Task: estimate the ωB97X-D3(BJ) result for the bimolecular gas-phase exchange GeH4 + Al(CH3)3 → GeH3CH3 + AlH(CH3)2.
Answer: ΔSr(T = 298 K, P = 1 bar) 15.8 J/(mol K) and ZPE contribution to the enthalpy of reaction 2.7 kJ mol⁻¹

Q: What does r2SCAN+rVV10//rev-vdW-DF2 give for breakdown of Co(CH2CHCH2)(CO)3 already adsorbed on Co/Si-terminated CoSi(100) into Co(CO)3* and CH2CHCH2* (remark: the same calculation in rev-vdW-DF2 missed its lab check; the slab's lower magnetic state isn't used)?
A: The ETS − E(gas-phase reactant) is -1.00 eV.

Task: estimate the HSE06 result for Zr on the Hf site (Zr_{Hf}) in baddeleyite-type hafnium dioxide (in its lowest form at each charge) (remark: not checked against measurements).
Answer: defect relaxation volume for q = 0 0.3 Å³, biaxial strain coefficient of the formation energy, (001) plane, tensile strain positive, charge state q = 0 -10 meV/% and strain derivative of the defect formation energy under uniaxial tension along [100], charge state 0 -1 meV/%

Q: What does r2SCAN+rVV10 give for the reaction HfCp(NMe2)3 → C11H22HfN3* + H* (by C-H scission; HfCp(NMe2)3 = (cyclopentadienyl)tris(dimethylamido)hafnium) at a full inhibitor layer of ethanethiol (bound by EtSH → C2H5S* + ½ H2; 6.1 per nm²), less one molecule per cell, on bare copper(111) (1.48 nm² cell) (remark: the inhibitors move aside, over an unknown barrier)?
A: The QTAIM charge of the reacting Cu atom at the transition state is 0.06 e, the QTAIM charge of the reacting C atom at the transition state is 0.51 e and the QTAIM charge of the reacting H atom at the transition state is -0.23 e.

Task: estimate the LAK on r2SCAN geometries result for an O atom (bonded to 1 In, 1 Ga and 1 Zn; 3.39 Å from the defect) at interstitial H (charge -1; as a hydroxyl; nearest metals Ga at 2.3 Å, Zn at 2.5 Å, Ga at 2.7 Å, Ga at 2.8 Å and Zn at 3.0 Å) in amorphous InGaZnO4 of low density (4.75 g/cm³) (remark: such values missed their lab check; a learned potential made the glass; it may ionize in a larger cell; metals trap two of the electrons, and in HSE06 such forms are almost never as stable as charge +1; includes a lasting rearrangement of the glass).
Answer: oxygen-17 quadrupolar coupling C_Q 5.05 MHz

Q: What does r2SCAN ΔSCF on r2SCAN+rVV10 geometries give for a C atom (in C4H12NSi; bonded to 3 H and C; one of 3 alike) of the adsorbed product of the step O-H* + SiH2(NHtBu)2 → O-SiH2(NHtBu)* + tBuNH2 on amorphous SiO2 with 4.1 OH per nm² (coverage 0.69 per nm²) (remark: not checked against measurements; one small patch, and a learned potential made the glass; the surface is metastable, as it has a lower form; the product may have lower forms)?
A: The core-level C 1s binding-energy shift (relative to C bonded to 3 H and C in gaseous SiH2(NHtBu)2) is -0.17 eV, the initial-state part of the C 1s shift (relative to C bonded to 3 H and C in gaseous SiH2(NHtBu)2) is 0.46 eV and the final-state (screening) part of the C 1s shift (relative to C bonded to 3 H and C in gaseous SiH2(NHtBu)2) is -0.63 eV.

Task: estimate the rev-vdW-DF2 result for the band of the symmetric Si-H stretch of SiH2 bonded to C and Ge (one mode per cell) at the reacting site after the step SiH3CH3(g) → SiH2CH3* + H* (at neighbouring atoms of two dimers in one row (bare Si and bare Ge)) on (2×1) reconstruction of clean Si(001) (2.4 nm² cell) (remark: the product may have lower forms).
Answer: ⟨d⟩ of the stretching bonds 1.497 Å

Q: What does transition-state theory on optB88-vdW//r2SCAN+rVV10 give for the reaction MoCl5 → MoCl4* + Cl* at a full inhibitor layer of 3-hexyne (bound by hexyne → C6H9* + ½ H2; 3.3 per nm²), less one molecule per cell, on bare molybdenum(110) (1.54 nm² cell, gas at 10 Pa) (remark: not checked against measurements; an unconfirmed saddle; with estimated vibrations)?
A: The Ea(from adsorbed state, 400 °C) in the Arrhenius rate law is 0.40 eV, the log10 of the surface reaction rate constant relative to the adsorbed state, k in s⁻¹, T = 400 °C is 10.2 and the log10 of the forward rate per site in s⁻¹ at 400 °C, ignoring the reverse reaction is 4.1.

Task: estimate the r2SCAN+rVV10 result for a rutile TiO2 supercell (8 formula units) containing 1 interstitial H plus 1 Al substituting for Ti (lowest arrangement found, (110) film at -2% biaxial strain, space group P1, the ideal rutile cell's axes a ≤ b) (remark: not checked against measurements).
Answer: lattice constant a 4.486 Å, b 4.639 Å, unit-cell edge length c 2.884 Å, volume per formula unit 29.97 Å³ and maximum deviation of the cell angles from 90° 2.6 deg

Q: What does HSE06 on r2SCAN geometries give for a Ga atom (bonded to 4 O at 1.82 to 1.94 Å) in amorphous indium gallium zinc oxide with an atomic ratio of In:Ga:Zn = 3:1:2 (defect-free, quenched sample 4) (remark: such values missed their lab check; a learned potential made the glass)?
A: The ⁷¹Ga quadrupolar coupling constant C_Q is 20.8 MHz.

Task: estimate the CCSD(T)//ωB97X-D3(BJ) result for the reaction NbOF3(g) + e⁻ → NbF3⁻(g) + O(g) (remark: not checked against measurements; some of this molecule's thresholds have a large triples correction; a ground state's spin is unsure).
Answer: thermodynamic threshold energy at 0 K 6.75 eV

Q: What does rev-vdW-DF2//r2SCAN+rVV10 give for the etch step *TiCl2 + *Cl → TiCl3(g) (the Ti is an adatom, and takes Cl from the terrace) on (0001) surface of titanium carrying 0.8 Cl per nm² on the terrace (1.19 nm² cell) (remark: not checked against measurements; its electronic state is in doubt; other bonds change too; r2SCAN+rVV10's magnetism here may be an artefact)?
A: The Ea is 0.36 eV and the reverse barrier height referenced to the adsorbed products is 0.15 eV.

Task: estimate the ωB97M-V//ωB97X-D3(BJ) result for the gas-phase dissociation AlMe2(OCH2CF3) → AlMe(OCH2CF3) + CH3 (remark: not checked against measurements).
Answer: dissociation energy at 0 K 3.67 eV

Q: What does HSE06 give for Sr on the Ti site (Sr_{Ti}) in rhombohedral barium titanium oxide (with the pure elements as reservoirs) (remark: a hybrid suits this metal reservoir poorly; not checked against measurements)?
A: The defect formation energy E^f for a mid-gap Fermi level is 4.73 eV, the q minimizing the formation energy E_f(q) at EF = Eg/2 above the VBM is -2 e, the formation energy in the -1 charge state with the Fermi level at the valence band maximum is 8.34 eV and the formation energy in the -2 charge state with the Fermi level at the valence band maximum is 9.02 eV.

Q: What does rev-vdW-DF2//r2SCAN+rVV10 give for the reaction C2H5* → H* + C2H4(g) (β-hydride elimination; the group's β H atom goes to the C atom that bore the alkyl) at two neighbouring top atoms (C-C2H5 and C-H) on otherwise H-terminated 4H-SiC(000-1) (0.98 nm² cell) (remark: not checked against measurements; a lower path may exist)?
A: The Ea is 3.87 eV and the Eb,rev referenced to the adsorbed products is 3.17 eV.

Q: What does r2SCAN+rVV10 give for the reaction O-H* + Ru(chd)(CO)3 → O-Ru(CO)3(chd·H)* (Ru(chd)(CO)3 = tricarbonyl(1,3-cyclohexadiene)ruthenium) on amorphous TiO2 surface bearing 4.1 OH groups per nm² (1.46 nm² cell) (remark: this method missed its lab check on barriers; one patch of a glass that a learned potential made)?
A: The surface reaction barrier starting from the adsorbed state is 0.92 eV and the ETS relative to the separated reactants is -0.01 eV.